| formula | space group | case | theory | remark | result |
|---|---|---|---|---|---|
| LiPd$_6$Pt | No. 225 | (111)-oriented surface | RPBE | - | ΔE_H (RPBE) -0.55 eV; ΔE_O (RPBE) 0.99 eV; RPBE adsorption energy of H relative to that of O -1.54 eV |
| TbFe6Ga6 | No. 71 | (010) surface | RPBE | - | ΔE_H (RPBE) -0.68 eV; *OH adsorption energy ΔE from RPBE -0.97 eV; RPBE ΔΔE_ads (H − OH) 0.29 eV |
| FeIr$_7$ | No. 225 | (111)-oriented surface, slab: large | RPBE | - | ΔE_H (RPBE) -0.41 eV; *CO adsorption energy ΔE from RPBE -1.919 eV; RPBE ΔΔE_ads (H − CO) 1.50 eV |
| LiCd$_3$ | No. 194 | (10-10)-oriented surface, slab: large | RPBE | relaxed again to a volume 10% larger than its try's | ΔE_H (RPBE) 0.37 eV; ΔE_S (RPBE) -0.99 eV; RPBE adsorption energy of H relative to that of S 1.36 eV |
| PtIn | No. 12 | - | RPBE | - | ΔE_H (RPBE) -0.25 eV; *CH$_3$ adsorption energy ΔE from RPBE 0.82 eV |
| CoGa$_2$ | No. 123 | (100)-oriented surface | RPBE | - | ΔE_H (RPBE) -0.04 eV; ΔE_S (RPBE) -1.23 eV; RPBE adsorption energy of H relative to that of S 1.19 eV |
| Pr$_2$Ni$_3$Ga | No. 44 | (112)-oriented surface | RPBE | - | ΔE_H (RPBE) -0.51 eV; ΔE_S (RPBE) -2.08 eV; RPBE adsorption energy of H relative to that of S 1.57 eV |
| SrGe2 | P-3m1 | (01-11) surface | RPBE | - | ΔE_H (RPBE) -0.11 eV; ΔE_N (RPBE) 0.45 eV; RPBE adsorption energy of H relative to that of N -0.56 eV |
| YPd$_2$Ga | No. 62 | (101)-oriented surface | RPBE | - | ΔE_H (RPBE) -0.43 eV |
| Zr$_3$SiO | No. 63 | (110)-oriented surface, slab: large | RPBE | - | ΔE_H (RPBE) -1.207 eV |
| NbAl$_2$ | No. 194 | (11-20)-oriented surface | RPBE | - | ΔE_H (RPBE) -0.42 eV; ΔE_S (RPBE) -2.17 eV; RPBE adsorption energy of H relative to that of S 1.75 eV |
| ScPtGe | No. 62 | (101)-oriented surface | RPBE | - | ΔE_H (RPBE) -0.27 eV; ΔE_S (RPBE) -1.69 eV; RPBE adsorption energy of H relative to that of S 1.43 eV |
| La$_3$IrPt | No. 12 | (001)-oriented surface | RPBE | - | ΔE_H (RPBE) -0.52 eV; *CH$_3$ adsorption energy ΔE from RPBE 0.42 eV; RPBE ΔΔE_ads (H − CH$_3$) -0.94 eV |
| thorium digermanide (ThGe$_2$) | No. 65 | (130)-oriented surface | RPBE | - | ΔE_H (RPBE) -0.29 eV; *OH adsorption energy ΔE from RPBE -1.61 eV; RPBE ΔΔE_ads (H − OH) 1.33 eV |
| Zr$_2$Fe$_3$Si | No. 194 | (0001)-oriented surface | RPBE | - | ΔE_H (RPBE) -0.68 eV; ΔE_S (RPBE) -3.06 eV; RPBE adsorption energy of H relative to that of S 2.38 eV |
| Tl$_2$TiO$_3$ | No. 62 | (101)-oriented surface | RPBE | relaxed again into space group Cmcm, with a volume 11% larger than its try's | ΔE_H (RPBE) 1.00 eV |